Computed values

compound	space group	functional	result
YPu2I6	C2/m	r2SCAN+rVV10	magnetic moment on the plutonium atom 5.48 μ_B
NbVAl6	P4/mmm	DFT (r2SCAN)	modulus of the vanadium nuclear quadrupole coupling e²Qq/h 6.04 MHz; highest ν_NQR(V) 1.29 MHz
Ba2La4Bi3N2	I4/mmm	r2SCAN+rVV10	mean atoms-in-molecules (AIM) charge on Ba 1.28 e; mean atoms-in-molecules (AIM) charge on La 1.54 e; mean atoms-in-molecules (AIM) charge on Bi -1.73 e; mean atoms-in-molecules (AIM) charge on N -1.78 e
Tm2MoO6	C2/c	DFT (r2SCAN)	G 60.8 GPa; Young's modulus (Y) 159 GPa; transverse contraction ratio 0.31; D_calc 8.03 g/cm^3; incompressibility K 137 GPa; AU 0.65